Simulation summary

Compound; Space group; Method; Result
CaMg2CdSe4; Fmmm; MACE-MPA-0 (machine-learned potential); "elastic constant C44 31.01 GPa; highest zone-centre vibration of the computed cell 261.0 cm⁻¹; Poisson's ratio (Hill average) 0.266; longitudinal speed of sound in a polycrystal 4.622 km/s; transverse speed of sound in a polycrystal 2.610 km/s; elastic Debye temperature 302.9 K"
BSiAsN4; R3; PET-OMat-S (machine-learned potential); "elastic constant C44 33.56 GPa; Poisson's ratio (Hill average) 0.316; longitudinal speed of sound in a polycrystal 9.593 km/s; transverse speed of sound in a polycrystal 4.980 km/s; elastic Debye temperature 701.3 K"
Ag3VTe4; P-43m; PBEsol; "elastic constant C44 6.68 GPa; Poisson's ratio (Hill average) 0.324; longitudinal speed of sound in a polycrystal 2.356 km/s; transverse speed of sound in a polycrystal 1.204 km/s; elastic Debye temperature 128.0 K"
CdScPdNi; F-43m; r2SCAN; "elastic constant C44 58.85 GPa; Poisson's ratio (Hill average) 0.403"
CsRb3Gd4Se8; R-3m; PBEsol; "elastic constant C44 23.36 GPa; largest spin moment on one atom 6.939 μB; Poisson's ratio (Hill average) 0.252; longitudinal speed of sound in a polycrystal 3.474 km/s; transverse speed of sound in a polycrystal 2.000 km/s; elastic Debye temperature 211.2 K"
Y2CoAgO6; R-3; PET-OMat-S (machine-learned potential); "elastic constant C44 15.80 GPa; Poisson's ratio (Hill average) 0.386; longitudinal speed of sound in a polycrystal 4.699 km/s; transverse speed of sound in a polycrystal 2.022 km/s; elastic Debye temperature 296.1 K"
W4Cr3; R-3m; SevenNet-0 (machine-learned potential); "elastic constant C44 38.43 GPa; Poisson's ratio (Hill average) 0.422; longitudinal speed of sound in a polycrystal 4.816 km/s; transverse speed of sound in a polycrystal 1.768 km/s; elastic Debye temperature 244.8 K"
TiTa4Hf5; P4/mmm; PET-OMat-S (machine-learned potential); "elastic constant C44 49.00 GPa; Poisson's ratio (Hill average) 0.370"